| Formula | Symmetry | Case | Functional | Remark | Result |
|---|---|---|---|---|---|
| Pca2₁ Hf0.5Zr0.5O2 with 6.25% La on cation sites, compensated by vacancies on 1.56% of O sites | - | (111) film at +2% biaxial strain, one quasi-random Hf15Zr15La2O63 cell, single domain, axis 1 the long one and 3 along the polarization as counted from fluorite | r²SCAN+rVV10 | not checked against measurements | piezoelectric stress constant e33 -1.45 C/m2; piezoelectric stress constant e31 -2.87 C/m2; piezoelectric stress constant e32 -2.38 C/m2; piezoelectric stress constant e15 -0.39 C/m2; piezoelectric stress constant e24 0.67 C/m2 |
| dissociative attachment process e + CH2BrI → Br + CH2I⁻ in the gas phase | - | - | CCSD(T)//ωB97X-D3(BJ) | not checked against measurements | 0 K thermochemical limit for the reaction 1.58 eV |
| gaseous BH(NHMe)2 | - | name: bis(methylamino)borane | binary-encounter-Bethe (BEB) theory on Hartree-Fock orbitals with an ωB97M-V threshold | not checked against measurements | electron-impact TICS at 10 eV 0.244 Å²; electron-impact TICS at 12 eV 0.629 Å²; electron-impact TICS at 15 eV 1.57 Å²; electron-impact TICS at 20 eV 4.08 Å²; electron-impact TICS at 30 eV 8.09 Å²; electron-impact TICS at 50 eV 11.6 Å² |
| diamond cubic elemental silicon | Fd-3m, No. 227 | hydrogen interstitial defect next to a substitutional carbon dopant, charge +1, atom: Si with 1 C at 1.98 Å and 3 Si at 2.36 to 2.41 Å, 2.0 Å from the defect | r²SCAN ΔSCF | such values missed their lab check; one k-point can split like atoms by about 0.3 eV; the frozen core may make Si's shifts 10 to 20% too large | Si 2p core-level shift (CLS) referenced to the ideal bulk crystal 0.80 eV; initial-state Si 2p binding-energy shift with respect to the pristine crystal 0.75 eV; final-state contribution to the Si 2p core-level shift relative to the perfect crystal 0.05 eV |
| gaseous FeBr2(CO)2⁺ | - | sextet, cation of: dibromodicarbonyliron | ωB97X-D3(BJ) | a ground state's spin is unsure | net atomic charge of iron in the Hirshfeld scheme 0.42 e; per-atom Br Hirshfeld charge 0.03 e; net charge on each carbonyl ligand from Hirshfeld population analysis 0.27 e; Hirshfeld spin population on the Fe atom 3.88; Hirshfeld spin population per Br atom 0.49; Hirshfeld spin density on each carbonyl ligand 0.07 |
| bare W(110) surface | - | reaction HfCp(OMe)3 → Hf(C5H5)(OMe)2* + OMe* (HfCp(OMe)3 = (cyclopentadienyl)trimethoxohafnium), 1.13 nm² cell, gas at 10 Pa | transition-state theory on rev-vdW-DF2//r²SCAN+rVV10 | this method missed its lab check on sticking probabilities | log k (base 10, k in s⁻¹) for the surface reaction from the adsorbed state at 250 °C 8.0 |
| free pair of neutral chromium and barium atoms | - | lowest electronic state found | scalar-relativistic r²SCAN | - | energy of the HOMO with the atoms 2.2 Å apart -2.87 eV; energy of the HOMO with the atoms 2.4 Å apart -2.64 eV; energy of the HOMO with the atoms 2.6 Å apart -2.41 eV; energy of the HOMO with the atoms 2.8 Å apart -2.95 eV |
| α-cristobalite SiO2(101) with OSiMe3 and OH coverages of 2.4 and 2.4 nm⁻² | - | Hf atom (bonded to 4 F, and to O of the surface) of intact adsorbed HfF4, coverage 0.61 per nm² | r²SCAN ΔSCF on r²SCAN+rVV10 geometries | its lab check passed, but had no case like this; one of several forms of this termination; its calibration, in a metal, may not carry over; less sure for a transition metal in a compound | Hf 4f7/2 core-electron binding energy (CEBE) from the adsorbate-free substrate's vacuum level on a scale anchored to one measured line 23.04 eV |
| a-HfO2 (6.7 OH/nm²) | - | tetrakis(dimethylamido)hafnium adsorbed on a full inhibitor layer of iodoethane (bound by EtI → C2H5* + I*; 1.7 per nm²), 1.19 nm² cell | rev-vdW-DF2//r²SCAN+rVV10 | not checked against measurements; crowded by its periodic images; includes a rearrangement of the surface; one patch of a glass that a learned potential made | molecular adsorption energy (negative if bound) -0.64 eV |
| the gas-phase protolysis Al(CH3)3 + HI → Al(CH3)2I + CH4 | - | - | transition-state theory with Eckart tunneling on r²SCAN-D4//ωB97X-D3(BJ) | the same calculation in ωB97M-V missed its lab check on rates | base-10 logarithm of the limiting high-pressure rate constant k_∞ in cm³ molecule⁻¹ s⁻¹ at 100 °C -11.6; base-10 logarithm of the limiting high-pressure rate constant k_∞ in cm³ molecule⁻¹ s⁻¹ at 200 °C -11.8; base-10 logarithm of the limiting high-pressure rate constant k_∞ in cm³ molecule⁻¹ s⁻¹ at 300 °C -12.0; base-10 logarithm of the limiting high-pressure rate constant k_∞ in cm³ molecule⁻¹ s⁻¹ at 400 °C -12.0 |
| a free-standing (100) film of 8 cation layers cut from polar orthorhombic (Pca21) Hf0.5Zr0.5O2 | - | polar axis c, Hf and Zr in alternate planes, with 2 × (O replaced by 2 F) on each face per 26 Å² cell | r²SCAN+rVV10 | not checked against measurements | projection of the mid-slab polar displacement onto its bulk direction, normalized by the bulk magnitude 100 %; modulus of the in-plane polar displacement u_IP (cations relative to anions, slab centre) 0.289 Å; polar displacement of cations relative to anions at the film center, toward the positive surface 0.006 Å |
| Re2C | P63/mmc, No. 194 | r2SCAN structure | PBEsol | - | Fermi velocity averaged over the Fermi surface 8.26 ×10⁵ m/s |
| reaction NHNH* → 2 NH* on Mo/N-terminated β-Mo2N(001) | - | - | optB88-vdW//rev-vdW-DF2 | not checked against measurements | ΔE_rxn (species adsorbed separately) -1.39 eV |
| diamond-cubic germanium | Fd-3m, No. 227 | phosphorus interstitial defect, charge +1 | r2SCAN | - | nearest-neighbor P–Ge distance 2.21 Å; spring constant for stretching between phosphorus and the closest germanium atom 13.6 eV/Å²; distance from P to each of its 2nd to 3rd closest Ge neighbors 2.34 Å; P–Ge stretching force constant for the 2nd to 3rd nearest Ge atoms 7.0 eV/Å²; phosphorus–germanium separation for the 4th to 5th closest neighbouring germanium atoms 2.99 Å; k_stretch(P–Ge) for the 4th–5th nearest Ge 1.2 eV/Å² |
| hydroxylated m-ZrO2(-111) at a bridging OH coverage of 4.5 nm⁻² | - | surface O atom (bonded to H and 2 Zr; 0.3 Å below the surface's top heavy atom; one of 3 alike) | r²SCAN+rVV10 | - | O-H bond distance 0.96 Å; O-Zr bond distance 2.22 Å |
| rock-salt lead sulphide | - | tantalum interstitial defect | DD-RSH-CAM | - | shortest Ta–S bond length, q = +5 2.30 Å |